First-principles data

Task: estimate the r2SCAN meta-GGA result for Cs3 O6 Os1 Rb2 (C2/m).
Answer: minimum Os–O interatomic distance 1.90 angstrom, minimum Cs–O interatomic distance 2.84 angstrom and minimum Rb–O interatomic distance 2.85 angstrom

Task: estimate the r2SCAN meta-GGA result for Ni9CuSb2 (P4/mmm).
Answer: minimum Ni–Cu interatomic distance 2.46 angstrom, shortest Ni–Ni distance 2.46 angstrom and minimum Ni–Sb interatomic distance 2.58 angstrom

Task: estimate the r2SCAN+U result for Be1 F4 V1 (Cmcm).
Answer: minimum Be–F interatomic distance 1.51 angstrom and minimum V–F interatomic distance 2.05 angstrom

Task: estimate the r2SCAN meta-GGA result for ScTi2Pd3 (Cmmm).
Answer: minimum Ti–Pd interatomic distance 2.64 angstrom and minimum Sc–Pd interatomic distance 2.83 angstrom

Q: What does r2SCAN+U give for La2NiScO6 (P21/c)?
A: The minimum Ni–O interatomic distance is 1.90 angstrom, the minimum Sc–O interatomic distance is 2.06 angstrom and the minimum La–O interatomic distance is 2.36 angstrom.

Q: What does r2SCAN+rVV10 give for Pa3 Rb3 S8 U1 (R-3m)?
A: The minimum Pa–S interatomic distance is 2.77 angstrom, the minimum U–S interatomic distance is 2.80 angstrom and the minimum Rb–S interatomic distance is 3.31 angstrom.

Q: What does r2SCAN meta-GGA give for Tl2HgCdF6 (C2/m)?
A: The minimum Cd–F interatomic distance is 2.22 angstrom, the minimum Hg–F interatomic distance is 2.27 angstrom and the minimum Tl–F interatomic distance is 2.77 angstrom.

Q: What does r2SCAN meta-GGA give for Cu1 In3 La12 (P4/mmm)?
A: The minimum La–Cu interatomic distance is 3.43 angstrom, the shortest La–La distance is 3.43 angstrom and the minimum La–In interatomic distance is 3.58 angstrom.

Task: estimate the r2SCAN meta-GGA result for Al1 Cr1 In2 Se6 (C2/c).
Answer: minimum Al–Se interatomic distance 2.52 angstrom, minimum Cr–Se interatomic distance 2.55 angstrom and minimum In–Se interatomic distance 2.56 angstrom

Q: What does r2SCAN meta-GGA give for Ga1 Ni5 Pt2 Si2 (P4/mbm)?
A: The minimum Ni–Si interatomic distance is 2.31 angstrom, the minimum Pt–Si interatomic distance is 2.38 angstrom and the minimum Ni–Ga interatomic distance is 2.51 angstrom.

Q: What does r2SCAN+rVV10 give for ordered FrI0.5Cl0.5 (R-3m)?
A: The minimum Fr–Cl interatomic distance is 3.56 angstrom and the minimum Fr–I interatomic distance is 3.87 angstrom.

Task: estimate the r2SCAN+rVV10 result for Br2 Eu2 S1 (R-3m).
Answer: minimum Eu–S interatomic distance 2.96 angstrom and minimum Eu–Br interatomic distance 2.98 angstrom